Computed values

Formula  Space group  Case  Theory  Formation energy [eV/atom]
La2Ir  I4/mmm, tetragonal  NSP calculation  r²SCAN+rVV10  -0.46
Dy4Be3Al3As9  P-3m1, trigonal  -  r²SCAN  -0.87
RbAgZrTe2S  P21/m, monoclinic  -  r²SCAN  -1.16
Sr5In4  Pnma  -  r²SCAN  -0.47
Ni6InTe  P-6m2, hexagonal  -  r²SCAN+rVV10  -0.01
SrBe2N2  I4/mcm  -  r²SCAN  -1.22
Sr2LaV2O7  Cmcm, orthorhombic  -  r²SCAN  -3.16
Y3TiO6  Ia-3, cubic  -  r²SCAN+U  -3.72
Li2MgGa4Se8  P-4, tetragonal  -  r²SCAN+rVV10  -0.96
AgSc15O16(SeO3)8  P1  -  r²SCAN  -2.59
Y2Au  Pnma  -  r²SCAN  -0.71
Sb2Te  R-3m  -  r²SCAN+rVV10  -0.05
HgW18S35  P3m1  -  vdW-DF3-opt2  -0.83
RbInSe2  I-42d, tetragonal  -  r²SCAN  -1.08
Ra2PO2N2H  P212121, orthorhombic  -  r²SCAN+D4  -1.83
Cs4RbBiNbO3  Pnnm, orthorhombic  -  r²SCAN+rVV10  -1.57